First-principles data

compound & space group & method & NN B–B separation [angstrom] & NN Co–B separation [angstrom] & NN Co–Si separation [angstrom] \\
\hline
Co$_{5}$SiB$_{2}$ & I4/mcm & DFT (r2SCAN) & 1.98 & 2.09 & 2.34 \\